Simulation summary

Formula, Symmetry, System, Method, Remark, Result
orthorhombic NaCuSe, #63, P = 4 GPa, PBEsol, without LO-TO splitting, highest-frequency Γ mode without LO–TO splitting 327 cm^-1
orthorhombic B₅N₃PAs, #44, applied [001]–[100] shear of +0.75%, r²SCAN+SOC, -, energy difference ΔE with respect to the unstrained lattice 0.362 meV atom⁻¹; shear stress component 1.861 GPa
tetragonal Cu₄Sn, #87, +1.6% biaxial strain parallel to (001), mBEEF, doubtful, energy difference ΔE with respect to the unstrained lattice 1.171 meV atom⁻¹
Cs2AuAs, Cmcm, -0.75% biaxial strain in the (001) plane, PET-MAD-S 1.6 (machine-learned potential), -, volume per atom 36.9 Å³/atom
CuCdAlSe3, Cm, -, r²SCAN+D3(BJ)-ATM, -, computed minimum vertical band gap 0.676 eV
rhombohedral CaCdZn₅Se₇, #160, -, HSE06, doubtful: it includes the strain energy of another functional's geometry, E_form -0.97 eV per atom
orthorhombic niobium phosphide, #62, keeping the WP lattice, PBEsol, -, electron-phonon coupling constant λ 0.265; 300 K electron mean free path 7.593 nm
tetragonal K₂SrSnTe₄, #121, "under uniaxial strain of +1.5% in the [100] direction, other dimensions fixed", PBEsol, doubtful, static ε_r 11.8
tetragonal Hg₃SeTe₂, #119, "under uniaxial strain of -2.25% in the [100] direction, other dimensions fixed", LDA+SOC, doubtful: the gap is so narrow that the bands may be crossed or inverted, computed minimum vertical band gap 0.059 eV
hexagonal NaLuO₂, #194, P = 2 GPa, PBEsol, -, "lowest zone-center optical phonon frequency (negative if imaginary) 36.04 cm^-1; orientationally averaged electronic relative permittivity ε_r,∞ 3.743; direction-averaged n(0) 1.935; linear birefringence (e-ray index minus o-ray index) -0.261"
orthorhombic Ca₂ScC₃, #71, -, MACE-MPA-0 (machine-learned potential), -, lowest zone-center optical phonon frequency (negative if imaginary) 93.81 cm^-1
cubic K₂NaZnF₆, #225, -, PBEsol, without LO-TO splitting, highest-frequency Γ mode without LO–TO splitting 470 cm^-1